Within RPBE on rescaled r²SCAN geometries, the Cl interstitial (Cl_i) in titanium disilicide (TiSi2) in Cmcm (under 1 bar each of HCl and H2, if no compound forms) (remark: not checked against measurements) is found to have a log10 of the equilibrium concentration of dissolved Cl in atoms per host atom at 100 °C of -98.3, a log10 of the equilibrium concentration of dissolved Cl in atoms per host atom at 400 °C of -57.0 and a log10 of the equilibrium concentration of dissolved Cl in atoms per host atom at 800 °C of -37.8.
The Cl interstitial (Cl_i) in niobium(IV) carbide (NbC) in Fm-3m (Cl takes a site of C and pushes that atom out, under 1 bar each of HCl and H2, if no compound forms) was studied in r2SCAN (remark: not checked against measurements; the defect's cell may have distorted, which slightly raises its energy; the small cell strains the interstitial, raising its energy), where its log10 of the equilibrium concentration of dissolved Cl in atoms per host atom at 100 °C equals -106.9, its log10 of the equilibrium concentration of dissolved Cl in atoms per host atom at 400 °C equals -61.0 and its log10 of the equilibrium concentration of dissolved Cl in atoms per host atom at 800 °C equals -39.5.
Within PBEsol on rescaled r²SCAN geometries, the Cl interstitial (Cl_i) in elemental silver (Ag) in Fm-3m (under 1 bar each of HCl and H2, if no compound forms) (remark: not checked against measurements) is found to have a log10 of the equilibrium concentration of dissolved Cl in atoms per host atom at 100 °C of -49.7, a log10 of the equilibrium concentration of dissolved Cl in atoms per host atom at 400 °C of -29.7 and a log10 of the equilibrium concentration of dissolved Cl in atoms per host atom at 800 °C of -20.4.
Within PBEsol on rescaled r²SCAN geometries, the Cl interstitial (Cl_i) in platinum dialuminide (PtAl2) in Fm-3m (Cl takes a site of Pt and pushes that atom out, under 1 bar each of HCl and H2, if no compound forms) (remark: not checked against measurements; the lowest interstitial has a host atom off its site, which may take a high barrier to reach; in the undisturbed crystal it would dissolve less, bind to vacancies much more strongly and perhaps move faster) is found to have a log10 of the equilibrium concentration of dissolved Cl in atoms per host atom at 100 °C of -20.2, a log10 of the equilibrium concentration of dissolved Cl in atoms per host atom at 400 °C of -12.9 and a log10 of the equilibrium concentration of dissolved Cl in atoms per host atom at 800 °C of -9.4.
The Cl interstitial (Cl_i) in diniobium nitride (Nb2N) in P-31m (Cl takes a site of N and pushes that atom out, under 1 bar each of HCl and H2, if no compound forms) was studied in r2SCAN (remark: not checked against measurements; the lowest interstitial has a host atom off its site, which may take a high barrier to reach; in the undisturbed crystal it would dissolve less, bind to vacancies more strongly and perhaps move faster), where its log10 of the equilibrium concentration of dissolved Cl in atoms per host atom at 100 °C equals -68.4, its log10 of the equilibrium concentration of dissolved Cl in atoms per host atom at 400 °C equals -40.3 and its log10 of the equilibrium concentration of dissolved Cl in atoms per host atom at 800 °C equals -27.1.
The Cl interstitial (Cl_i) in dimolybdenum carbide (Mo2C) in Pbcn (under 1 bar each of HCl and H2, if no compound forms) was studied in RPBE on rescaled r²SCAN geometries (remark: not checked against measurements; the lowest interstitial has a host atom off its site, which may take a high barrier to reach; in the undisturbed crystal it would dissolve less, bind to vacancies more strongly and perhaps move faster), where its log10 of the equilibrium concentration of dissolved Cl in atoms per host atom at 100 °C equals -90.2, its log10 of the equilibrium concentration of dissolved Cl in atoms per host atom at 400 °C equals -52.5 and its log10 of the equilibrium concentration of dissolved Cl in atoms per host atom at 800 °C equals -34.9.
Interstitial Cl in HfB2 in P6/mmm (under 1 bar of Cl2, if no compound forms) was studied in RPBE on rescaled r²SCAN geometries (remark: not checked against measurements), where its log10 of the equilibrium concentration of dissolved Cl in atoms per host atom at 100 °C equals -169.9, its log10 of the equilibrium concentration of dissolved Cl in atoms per host atom at 400 °C equals -96.5 and its log10 of the equilibrium concentration of dissolved Cl in atoms per host atom at 800 °C equals -62.4.